DFT results

DD-PBE0 on r2SCAN geometries run on interstitial Y in amorphous Si2N2O, net charge +1, Fermi energy at midgap, cell average over ground-state sites (remark: not checked against measurements; a learned potential made the glass; the guest binds to a flaw of the glass in some cells; the glass settled further in some cells) finished: solution energy (against a free Y atom) = -6.67 eV
r2SCAN run on interstitial Au in amorphous Ti47N33O20, atom relaxed after insertion at the largest voids, unweighted mean over sites (remark: not checked against measurements; a learned potential made the glass) finished: solution energy (against bulk Au) = 1.63 eV
PBEsol on r2SCAN geometries run on divanadium nitride (P-31m, no. 162), Pd_V (remark: not checked against measurements) finished: solution energy (against bulk Pd and bulk V) = 2.97 eV
HSE06 on r2SCAN geometries run on interstitial Mn in organosilicate glass (SiCOH) with a CH3/Si ratio of 2/3, net charge +1, Fermi energy at midgap, cell average over ground-state sites (remark: not checked against measurements; the glass is a bond-switching model) finished: solution energy (against a free Mn atom) = -0.65 eV